r2SCAN+rVV10 run on hydroxylated α-cristobalite SiO₂(101) (single silanols, 4.9 OH/nm²), band of the O-H stretch of hydrogen-bonded OH bonded to Si (the highest in wavenumber of 4 such; one mode per cell) at the reacting site before the step Si-O-H* + HfCl4 → Si-O-HfCl3* + HCl (earlier: SiCl4 binds at O-H and loses Cl as HCl, then H2O replaces the grafted group's Cl with OH, releasing HCl (three times)), 1.6 nm² cell (remark: such values missed their lab check in r2SCAN+rVV10; rough for a hydrogen-bonded group) finished: anharmonic vibrational frequency in the Morse approximation = 3450 cm⁻¹